Computed values

An ordered monolayer of the alcohol C12H26O (R-OH → RO* + H*, R = dodecyl, H* on a surface anion) on clean β-Ga₂O₃(010) slab (1.46 molecules per nm², 1 per cell) was studied in rev-vdW-DF2 (remark: includes a rearrangement of the surface), where its number of gauche bonds in the tails equals 0 per cell, its mean number of bonds to the surface equals 1 per molecule and its bond length from the molecule's O to the surface's Ga equals 1.83 Å.

Within rev-vdW-DF2, an ordered monolayer of the carboxylic acid C12H24O3 (R-COOH → RCOO* + H*, R = 11-hydroxyundecyl, H* on a surface anion) on bare m-ZrO₂(1̄11) surface (4.51 molecules per nm², 2 per cell) is found to have a number of gauche bonds in the tails of 0 per cell, a mean number of bonds to the surface of 1.5 per molecule and a mean bond length from the molecule's O to the surface's Zr of 2.22 Å.

Within rev-vdW-DF2, an ordered monolayer of the carboxylic acid C13H23F3O2 (R-COOH → RCOO* + H*, R = 12,12,12-trifluorododecyl, H* on a surface anion) on clean rutile TiO₂(110) (3.92 molecules per nm², 3 per cell) (remark: sensitive to the slab's thickness; not every molecule is bonded to the surface; protons moved, so the layer isn't quite the equation's product) is found to have a number of gauche bonds in the tails of 0 per cell, a mean number of bonds to the surface of 1.33 per molecule and a mean bond length from the molecule's O to the surface's Ti of 2.07 Å.

Within rev-vdW-DF2, an ordered monolayer of the carboxylic acid C9H18O2 (R-COOH → RCOO* + ½ H2, R = octyl) on adsorbate-free NiAl(110) (3.46 molecules per nm², 2 per cell) is found to have a number of gauche bonds in the tails of 0 per cell, a mean number of bonds to the surface of 2 per molecule and a mean bond length from the molecule's O to the surface's Al of 1.90 Å.

Within rev-vdW-DF2, an ordered monolayer of the alcohol C12H26O (R-OH → RO* + ½ H2, R = dodecyl) on bare RuAl(110) (5.32 molecules per nm², 2 per cell) (remark: r2SCAN+rVV10's magnetism here may be an artefact) is found to have a number of gauche bonds in the tails of 0 per cell, a mean number of bonds to the surface of 3 per molecule, a mean bond length from the molecule's O to the surface's Al of 1.98 Å and a mean bond length from the molecule's O to the surface's Ru of 2.46 Å.

An ordered monolayer of the aminosilane C22H49NSi (O-H* + R-SiMe2(NMe2) → O-SiMe2R* + HNMe2, R = octadecyl) on hydroxylated m-HfO₂(1̄11) (terminal OH: 2.3 per nm², bridging OH: 2.3 per nm²) (2.29 molecules per nm², 1 per cell) was studied in rev-vdW-DF2, where its number of gauche bonds in the tails equals 0 per cell, its mean number of bonds to the surface equals 1 per molecule and its bond length from the molecule's Si to the surface's O equals 1.66 Å.

An ordered monolayer of the phosphonic acid C6H6F9O3P (R-PO(OH)2 → RPO3H* + H*, R = 1H,1H,2H,2H-perfluorohexyl, H* on a surface anion) on adsorbate-free AlN(101̄0) (2.59 molecules per nm², 2 per cell) was studied in rev-vdW-DF2 (remark: protons moved, so the layer isn't quite the equation's product), where its number of gauche bonds in the tails equals 1 per cell, its mean number of bonds to the surface equals 2 per molecule and its mean bond length from the molecule's O to the surface's Al equals 1.76 Å.